DFT results

orthorhombic IrRh3Al12 in Imm2 by r²SCAN → lattice parameter along the a axis 4.257 angstrom, b-axis length 15.48 angstrom, c 7.373 angstrom, calculated density 5.637 g/cm3, ⟨dNN⟩ 2.501 angstrom
Sn2SeTe in Pmn21, +0.8% uniaxial strain along [100] by r²SCAN+rVV10 → lattice parameter along the a axis 4.306 angstrom, b-axis length 11.90 angstrom, c 4.698 angstrom, calculated density 6.128 g/cm3, ⟨dNN⟩ 2.848 angstrom, smallest first-neighbour distance of tin 2.734 angstrom
Ca2Ga2O5 in Ima2, +2% biaxial strain in the (001) plane by r²SCAN → lattice parameter along the a axis 14.91 angstrom, b-axis length 5.701 angstrom, c 5.293 angstrom, calculated density 4.422 g/cm3, ⟨dNN⟩ 1.996 angstrom, smallest first-neighbour distance of calcium 2.357 angstrom
hexagonal PdCoNi2Ge2 in P-6m2 by r²SCAN → lattice parameter along the a axis 4.093 angstrom, c 5.146 angstrom, calculated density 9.520 g/cm3, ⟨dNN⟩ 2.403 angstrom
triclinic Li2AgAuP4 in P1 by PBEsol → lattice parameter along the a axis 5.360 angstrom, b-axis length 5.644 angstrom, c 5.667 angstrom, calculated density 5.388 g/cm3, ⟨dNN⟩ 2.337 angstrom
trigonal InBP2 in P3m1, under biaxial strain of +0.75% in the (0001) plane by r²SCAN → lattice parameter along the a axis 3.673 angstrom, c 12.59 angstrom, calculated density 4.236 g/cm3, ⟨dNN⟩ 2.175 angstrom, smallest first-neighbour distance of phosphorus 1.954 angstrom, longest P bond length in the first coordination shell 2.473 angstrom
orthorhombic Ga3AlPBi3 in Pmm2 by r²SCAN → lattice parameter along the a axis 4.315 angstrom, b-axis length 4.335 angstrom, c 12.29 angstrom, calculated density 6.460 g/cm3, ⟨dNN⟩ 2.624 angstrom
Ir6LiAl5 in Cmmm, +0.5% uniaxial strain along [001] by r²SCAN → lattice parameter along the a axis 4.198 angstrom, b-axis length 12.59 angstrom, c 5.997 angstrom, calculated density 13.57 g/cm3, ⟨dNN⟩ 2.561 angstrom, smallest first-neighbour distance of lithium 2.585 angstrom
tetragonal Ti8CoPd3 in P4/mmm by PBEsol → lattice parameter along the a axis 3.035 angstrom, c 19.68 angstrom, calculated density 6.970 g/cm3, ⟨dNN⟩ 2.676 angstrom, smallest first-neighbour distance of cobalt 2.583 angstrom, longest Co bond length in the first coordination shell 2.583 angstrom
orthorhombic TiVCr2N4 in Pmmm, at 4 GPa by r²SCAN → lattice parameter along the a axis 2.947 angstrom, b-axis length 4.177 angstrom, c 5.899 angstrom, calculated density 5.919 g/cm3, ⟨dNN⟩ 2.080 angstrom, smallest first-neighbour distance of nitrogen 2.072 angstrom
PdCu3Au in Cm, at 8 GPa by r²SCAN → lattice parameter along the a axis 8.130 angstrom, b-axis length 3.777 angstrom, c 5.744 angstrom, calculated density 12.69 g/cm3, ⟨dNN⟩ 2.557 angstrom, smallest first-neighbour distance of gold 2.571 angstrom
tetragonal Pu2Pd2In in P4/mbm by PBEsol (remark: not the ground state) → lattice parameter along the a axis 7.430 angstrom, calculated density 12.55 g/cm3, ⟨dNN⟩ 2.821 angstrom
trigonal In3NP2 in P3m1, under biaxial strain of -0.8% in the (0001) plane by r²SCAN → lattice parameter along the a axis 3.933 angstrom, c 9.822 angstrom, calculated density 5.306 g/cm3, ⟨dNN⟩ 2.355 angstrom, smallest first-neighbour distance of indium 2.172 angstrom, longest In bond length in the first coordination shell 2.545 angstrom
orthorhombic TaV2 in Cmmm, [100] axis strained uniaxially by +0.8% by r²SCAN → lattice parameter along the a axis 4.437 angstrom, b-axis length 13.06 angstrom, c 3.109 angstrom, calculated density 10.43 g/cm3, ⟨dNN⟩ 2.611 angstrom, smallest first-neighbour distance of tantalum 2.667 angstrom
tetragonal MgPb2S2Se in I4mm by r²SCAN → lattice parameter along the a axis 4.190 angstrom, c 17.37 angstrom, calculated density 6.335 g/cm3, ⟨dNN⟩ 2.641 angstrom
CsPo in Pbam, +3% biaxial strain in the (001) plane by HSE06 → lattice parameter along the a axis 6.522 angstrom, b-axis length 12.23 angstrom, c 5.160 angstrom, calculated density 5.517 g/cm3, ⟨dNN⟩ 3.471 angstrom, smallest first-neighbour distance of polonium 2.981 angstrom